Computed values

Task: estimate the DFT (PBEsol) result for TiNiGeSi (Pm) ((001) in-plane biaxial strain of +1.6%).
Answer: average DOS within approximately ±0.2 eV of the Fermi level 0.619 states/eV per atom, total energy per atom referenced to zero strain 4.147 meV per atom and ⟨σ∥⟩ (tension positive) 2.936 GPa

Task: estimate the DFT-LDA result for 3R-TaS₂ (R3m) (at a pressure of 1 GPa).
Answer: average DOS within approximately ±0.2 eV of the Fermi level 0.752 states/eV per atom and Fermi velocity averaged over the Fermi surface 2.882 10⁵ m/s